DFT results

Crystal; Method; Remark; Result
amorphous SiO₂/largely crystalline HfO₂ with a mixed oxide layer of 75% Nb and 25% Sc; r2SCAN with HSE06's opening; a learned potential made the glass; theoretical band gap E_g of the slab 4.148 eV
amorphous Sr0.7Al0.3O0.99N0.11 on Ge; r2SCAN with hybrid band edges; "a learned potential made the glass; this method failed its lab check"; "ΔE_c (Sr₀.₇Al₀.₃O₀.₉₉N₀.₁₁ relative to Ge) 1.795 eV; ΔE_v (hole barrier) 1.622 eV"
interface between Cu(001) and WO₃(010); r2SCAN+rVV10; this method failed a lab check: a work of adhesion's change between two substrates; "work of interfacial separation per unit area 0.85 J m-2; interfacial work of adhesion (bounded above by 2γ of the metal) 0.85 J m-2; wetting angle θ 126 deg"
P6₃/mmc Ru(0001)/I4/mmm SrO₂(001); r2SCAN+rVV10 with HSE06 band edges; this method failed a lab check: a barrier's change between two metals on one substrate; "n-type SBH 3.89 eV; p-type SBH 0.82 eV"
I-42d CuInS2(110) on P-4m2 Ga2AsP(112) [zincblende (110)], fit 2; r2SCAN+rVV10 with HSE06 band edges; not checked against measurements; "VBM of CuInS₂ relative to Ga₂AsP -0.38 eV; CBM of CuInS₂ relative to Ga₂AsP -0.95 eV"
C2/c Ta₂O₅(110)/I4/mmm Ba₄Sb₂O(001) stack; r2SCAN+rVV10; -; "interface separation energy 1.23 J m-2; shortest distance across the interface 2.54 angstrom; interface dipole Δ -0.08 eV"
ZrN(100)–GeSe monolayer interface; r2SCAN+rVV10; -; "unrelaxed separation energy per unit area 1.161 J m-2; height of the monolayer above the substrate surface 3.021 angstrom; WF of the contact 2.199 eV; change in vacuum level upon adsorption of the 2D material 1.470 eV"
Pnma LaScO₃(111) grown on R-3m RbHoSe₂(10-14); r2SCAN+rVV10 with HSE06 band edges; 4f levels left out; "VBM of LaScO₃ relative to RbHoSe₂ -2.18 eV; CBM of LaScO₃ relative to RbHoSe₂ 1.10 eV"
I-42d MgGeAs₂(110)/Fd-3m Ge(110) stack; r2SCAN+rVV10; -; "interface separation work (W_sep) 1.92 J m-2; minimum film–substrate interatomic distance 2.42 angstrom; interface dipole Δ -0.37 eV"
R-3m Al4C3(0001) on P-3m1 Ge2Sb2Te5(0001); r2SCAN+rVV10; -; "interface separation energy 0.39 J m-2; shortest distance across the interface 3.20 angstrom; interface dipole Δ -0.70 eV"
a-Si₀.₉Ti₀.₁O₁.₇₁N₀.₁₉ gate dielectric on Si₃Ge; r²SCAN; "a learned potential made the glass; this method failed its lab check"; "insulator mass density ρ 2.327 g/cm^3; ε_inf (insulator) 2.421"
β-Al₁.₅In₀.₂₅Ga₀.₂₅O₃/β-In₀.₅Al₀.₅GaO₃ interface, (010) orientation, at the in-plane lattice constant of β-Ga₂O₃; a dielectric-dependent hybrid with spin–orbit coupling; -; "CBM of β-In0.5Al0.5GaO3 relative to β-Al1.5In0.25Ga0.25O3 -1.083 eV; theoretical band gap of β-Al₁.₅In₀.₂₅Ga₀.₂₅O₃ 6.176 eV; theoretical band gap of β-In0.5Al0.5GaO3 4.691 eV"